Calculated properties

According to DFT-r2SCAN, CaNiPdSi2 [I-4m2] has a G of 53.5 GPa, a modulus of elasticity of 139 GPa, a Poisson's coefficient ν of 0.30, a ρ of 5.33 g/cm3, a bulk modulus under hydrostatic loading of 114 GPa and a universal elastic anisotropy index of 0.22.
At the r2SCAN+U level, Ag2F7Ni2 [Fd-3m] shows a G of 30.8 GPa, a modulus of elasticity of 84.0 GPa, a Poisson's coefficient ν of 0.36, a ρ of 5.66 g/cm3, a bulk modulus under hydrostatic loading of 104 GPa and a universal elastic anisotropy index of 0.01.
According to DFT-r2SCAN, Al2Co2FeIrTi2 [P-4m2] has a G of 108 GPa, a modulus of elasticity of 272 GPa, a Poisson's coefficient ν of 0.25, a ρ of 8.36 g/cm3, a bulk modulus under hydrostatic loading of 184 GPa and a universal elastic anisotropy index of 0.39.
According to r2SCAN+U, CoNi2O8V2 [Cmce] has a G of 67.6 GPa, a modulus of elasticity of 174 GPa, a Poisson's coefficient ν of 0.29, a ρ of 4.80 g/cm3, a bulk modulus under hydrostatic loading of 138 GPa and a universal elastic anisotropy index of 0.03.